Calculated properties

formula & space group & case & theory & remark & result \\
\hline
Ti2AlC & No. 194 & fluorine hopping between interstitial positions, along the fastest axis, parallel to the (001) plane, HF and H2 partial pressures of 1 bar each, dilute-solution approximation, compound formation neglected & r2SCAN+rVV10 + harmonic transition-state theory on rescaled r2SCAN geometries and vibrations & not checked against measurements; one saddle of the network is mostly a move of host atoms, with an assumed prefactor; beyond the dilute limit, so only a formal value & log₁₀ of the permeability Φ (atoms m⁻¹ s⁻¹) at 100 °C 12.0; log₁₀ of the permeability Φ (atoms m⁻¹ s⁻¹) at 400 °C 14.6; log₁₀ of the permeability Φ (atoms m⁻¹ s⁻¹) at 800 °C 16.0 \\
amorphous InGaZnO4 of low density (5.53 g/cm³) & - & nearest metal to an H on metal at an O vacancy holding one H (charge -1; with two electrons trapped on metals) & HSE06 ΔSCF on r2SCAN geometries & not checked against measurements; a learned potential made the glass; some sites may ionize in a larger cell; some sites aren't minima in HSE06; some sites include a lasting rearrangement of the glass; most sites are probably less stable than at charge +1 & 1-sigma scatter of the Ga 2p core-electron binding energy shift (ΔCEBE) across 15 sites where the atom concerned is gallium 0.37 eV \\
the reaction SiH3SiH2* → SiH3* + SiH2* on Ni/Si-terminated NiSi(010) (axes b < a < c) & - & - & rev-vdW-DF2 & this method missed its lab check; further bonds break past the saddle & energy barrier for the surface reaction from the adsorbed initial state 0.31 eV \\
ZnTe & - & hydrogen in an interstitial position complexed with hydrogen in an interstitial position, 0 charge state, pseudo-D2d & RPBE at r2SCAN's lattice & - & H-H bond distance at the defect in a 64-site cell with one k-point 0.751 angstrom \\
atomic N adsorbed on Ir(111) precovered with 2.9 CH2CHCH2 per nm² & - & 1.03 nm² cell & rev-vdW-DF2 & - & q_ads (Bader) -0.81 e; Δφ on adsorption 0.07 eV; highest harmonic wavenumber of the adsorbate 548 1/cm \\
In-Ga-Zn oxide (amorphous, 4:1:1 metal atomic ratio) & - & O atom (bonded to 3 In and 1 Zn at 2.04 to 2.38 Å), sample 6, generated by quenching, no defect introduced & r²SCAN & such values missed their lab check; a learned potential made the glass & ¹⁷O C_Q -1.54 MHz; asymmetry parameter η of the electric field gradient tensor 0.57 \\
2H-WSe2 (P63/mmc) with Re on 12.5% of the W sites (2.0×10²¹ cm⁻³) & - & bulk layered crystal, periodic array of neutral dopants, at the undoped r2SCAN+rVV10 lattice, site symmetry mm2, no spin-orbit coupling & r2SCAN on r2SCAN+rVV10 geometries & not checked against measurements; another form is close in energy, and other methods may prefer it; its carriers are neither clearly free nor bound; the conduction band edge is ill-defined & energy shift on doping of the lowest component of the split conduction band minimum -0.690 eV; CB-edge spectral weight in the lowest split level 29 %; shift of the second-lowest split CBM level upon doping -0.041 eV; unfolding weight of the second CBM sublevel in order of increasing energy 18 %; change in energy on doping of the third-lowest component of the split conduction band edge 0.228 eV; spectral weight of the third-lowest component of the split conduction band edge 43 % \\
gaseous TaCl3(OEt) & - & name: trichloro(ethoxo)tantalum & binary-encounter-Bethe (BEB) theory on G0W0 levels//ωB97X-D3(BJ) & not checked against measurements & electron-impact ionization rate constant (Maxwellian EEDF, Te = 2 eV) 6.6e-16 m³/s; electron-impact ionization rate constant (Maxwellian EEDF, Te = 3 eV) 4.8e-15 m³/s; electron-impact ionization rate constant (Maxwellian EEDF, Te = 5 eV) 3.1e-14 m³/s; electron-impact ionization rate constant (Maxwellian EEDF, Te = 10 eV) 1.6e-13 m³/s \\
AlN(0001) with 3 OH + 1 H2O per four top-layer Al atoms, one on each & - & etch step *Al + *OH + HI(g) → *Al-I + H2O(g) (HI turning OH into H2O), simulation cell of 1.00 nm² & r2SCAN+rVV10 & one edge is a state of the slab's back; the polar slab has an unscreened field; the surface is metastable, as it has a lower form & energy of the highest occupied state of the initial slab, referenced to vacuum -6.93 eV; slab conduction band minimum (CBM) including surface states, relative to vacuum, before reaction -3.46 eV \\
a-Si3N4 with 4.3 NH2/nm² and 4.3 NH/nm² & - & etch step (*N)3Si(OH) + H2O(g) + H2O(g) → (*N)2Si(OH)2 + *NH + H2O(g) (H2O breaking the Si-N back bond, with a second H2O as the proton's relay), attack on the 1.78 Å bond of the Si with pre-reaction bonds to O (1.65 Å) and N (1.73, 1.78, 1.79 Å), in a cell of 1.16 nm² & r2SCAN+rVV10 & its edge-sharing tetrahedra may be unusually reactive; one patch of a glass that a learned potential made; one site of one small amorphous model; the surface is metastable, as it has a lower form & zero-point contribution to ΔE_rxn from separated reactants to separated products 0.16 eV \\
substitutional Ga on an Hf site near the amorphous HfO2/amorphous InGaZnO4 interface & - & 2.0 Å into the amorphous HfO2 from interface 2, at a site bonded to 6 O, Fermi level at the VBM of amorphous InGaZnO4, against α-Ga and hcp Hf & HSE06 & one site in one model; not converged with the cell's size; a hybrid's energy for a metal is a doubtful reference; not checked against measurements & defect formation energy E_f for q = +1 5.24 eV \\
gas-phase ion-pair formation e⁻ + Ag(dmae) → Ag⁻ + dmae⁺ (rearranged) + e⁻ & - & dmae: 2-dimethylaminoethoxo & CCSD(T)//ωB97X-D3(BJ) & not checked against measurements & thermochemical threshold Eth(0 K) 5.67 eV \\
Si & No. 227 & ordered alloy with tellurium at a site fraction x = 1/16 on the silicon sublattice, Si15Te (R3m), uncharged cell, pure shear stress on (111) along [11-2], other stresses zero & PBEsol & the cell distorts with no load, and only one orientation of that was followed; a metastable form, as the cell has a lower one with no load & true shear stress at a shear strain of 1.4% 0.44 GPa; true shear stress at a shear strain of 3.5% 1.03 GPa; true shear stress at a shear strain of 7% 1.92 GPa; true shear stress at a shear strain of 8.8% 2.26 GPa; true shear stress at a shear strain of 9.6% 2.38 GPa; true shear stress at a shear strain of 10.5% 2.45 GPa \\
Ge(001)-(2×1):Cl surface, apart from the reacting sites & - & reaction I* + H* → HI(g) (recombinative desorption) at the two atoms of one dimer (Ge-I and Sn-H), A = 2.56 nm² per surface cell & RPBE//r2SCAN+rVV10 & r2SCAN+rVV10 missed its lab check on barriers & energy barrier 0.87 eV; activation energy of the reverse reaction starting from the adsorbed products 0.18 eV; overall activation energy, largest rise from any state to a later one, with desorption included 0.88 eV \\
zincblende ZnS & No. 216 & potassium in an interstitial position, chemical potentials referenced to the elemental phases & HSE06 & a lower state may be missing; not checked against measurements & formation energy with the Fermi level at midgap 2.54 eV; preferred defect charge q with the electron chemical potential at mid-gap 1 e; formation energy in the +1 charge state with the Fermi level at the valence band maximum 0.85 eV; formation energy in the 0 charge state with the Fermi level at the valence band maximum 3.89 eV \\
Pca21 ZrO2 with N replacing 1.56% of the anions and F replacing 1.56% of the anions & - & zero stress, Zr32O62NF supercell, homogeneous switching with the polar and spacer layers exchanging roles & PBEsol & the same calculation in r2SCAN+rVV10 missed its lab check; real films switch at far lower fields & forward intrinsic coercive field (maximum-slope estimate from the switching path) 10.9 MV/cm; Ec (intrinsic, max. path slope, backward) 7.9 MV/cm \\
gaseous LaCl3(AsH3) & - & name: (arsine)trichlorolanthanum & G0W0@ωB97X-D3(BJ)//ωB97X-D3(BJ) & not checked against measurements & binding energy of the occupied level numbered 7 from the HOMO, degenerate sets counted once 22.0 eV; binding energy of the occupied level numbered 8 from the HOMO, degenerate sets counted once 22.9 eV; binding energy of the occupied level numbered 9 from the HOMO, degenerate sets counted once 23.5 eV; binding energy of the occupied level numbered 10 from the HOMO, degenerate sets counted once 26.7 eV; binding energy of the occupied level numbered 11 from the HOMO, degenerate sets counted once 27.0 eV \\
diamond-cubic Ge & Fd-3m & Bi on Ge's site next to S on Ge's site, at the measured lattice, charge -1, Cs symmetry & PBEsol & - & mean S–Ge distance over 2 neighbors of the defect S atom in a 64-site cell with one k-point 2.308 angstrom \\
reaction of SiH2ClNH2 with NH3 to form SiH2(NH2)2 and HCl in the gas phase & - & - & transition-state theory with Eckart tunneling on CCSD(T)//ωB97X-D3(BJ) & the same calculation in ωB97M-V missed its lab check on rates & common logarithm of the high-pressure limiting rate coefficient in cm³ molecule⁻¹ s⁻¹ at 100 °C -19.9; common logarithm of the high-pressure limiting rate coefficient in cm³ molecule⁻¹ s⁻¹ at 200 °C -18.6; common logarithm of the high-pressure limiting rate coefficient in cm³ molecule⁻¹ s⁻¹ at 300 °C -17.7; common logarithm of the high-pressure limiting rate coefficient in cm³ molecule⁻¹ s⁻¹ at 400 °C -17.0 \\
gaseous ZnC8H24N2SSi2, the monomer of Zn2(C7H21N2SSi2)2(Me)2 (C7H21N2SSi2 has SMILES C[S+]([N-][Si](C)(C)C)[N-][Si](C)(C)C) & - & from the P21/c polymorph, 4 formula units per primitive cell & rev-vdW-DF2 & - & dipole moment 2.01 D \\
W substituting for Co at the Σ5 (310)[001] symmetric tilt grain boundary in fluorite CoSi2 & - & substituting on the most open Co site, one solute atom per 0.89 nm² & r²SCAN & not checked against measurements; it has split into two defects; the solute relaxes over 1 Å off that site & segregation energy from its most stable form, off the lattice sites beside an empty Co site, in bulk CoSi2 (negative if bound) -2.57 eV \\
amorphous In-Ga-Zn oxide (In:Ga:Zn = 1:4:1) & - & Ga atom (bonded to 4 O at 1.82 to 1.88 Å) (the higher in coupling of 2 such), defect-free, quenched sample 8 & HSE06 on r2SCAN geometries & such values missed their lab check; a learned potential made the glass & C_Q(⁷¹Ga) 13.1 MHz \\
the gas-phase dissociative electron attachment e⁻ + SnH3(hmds) → SnH3⁻ + hmds & - & hmds: bis(trimethylsilyl)amido & PBE0-D3(BJ)//ωB97X-D3(BJ) & not checked against measurements & thermochemical threshold Eth(0 K) 1.45 eV \\
pristine bixbyite-type In2O3(111) & - & surface In atom (bonded to 4 O, and to 2 F of the adsorbate; 1.0 Å below the adsorbate-free surface's top heavy atom) beside reacted WF6 (split into F5W (on In and O) and F (on In)), surface coverage 0.56 nm⁻² & HSE06 ΔSCF on r2SCAN+rVV10 geometries & its lab check passed, but had no case like this; its calibration, in a metal, may not carry over; other products may be lower & In 3d5/2 core ionization energy (relative to the vacuum level of the surface with no adsorbate, calibrated using one experimental peak) 449.83 eV \\